HISS predicts that a V_Zn–H complex near the a-HfO$_{2}$/a-InGaZn$_{4}$O$_{7}$ interface (2.2 Å into the amorphous InGaZn4O7 from interface 1) (remark: one site in one model; a metastable level in HSE06; the passivant doesn't stay bonded at the defect; the defect moves or rebonds away from this site; includes a wider rearrangement of the stack; the same calculation in HSE06 missed its lab check) has a transition level above valence band of amorphous InGaZn4O7 (+2/+1) of 1.95 eV.
TASK predicts that V_O + N near the interface of a-Al$_{2}$O$_{3}$ on a-InGaZn$_{4}$O$_{7}$ (1.0 Å into the amorphous InGaZn4O7 from interface 1) (remark: one site in one model; a metastable level in HSE06; the glass itself may hold the carrier; includes a wider rearrangement of the stack; the same calculation in HSE06 missed its lab check) has a transition level above valence band of amorphous InGaZn4O7 (+2/+1) of 0.84 eV.